Within r2SCAN, a water molecule added to amorphous indium–gallium oxide (In:Ga = 1:5), either intact or as two hydroxyl groups (at a site beside a void where it rests at charge 0 as two hydroxyls, with O bonded to Ga at 1.92 Å, In at 2.15 Å, and O bonded to Ga at 1.95 Å, In at 2.18 Å) (remark: a learned potential made the glass; not checked against measurements, and a related check on crystals missed; one site in one model; includes a lasting rearrangement of the glass) is found to have an energy change on splitting the molecule into two hydroxyl groups of -0.32 eV.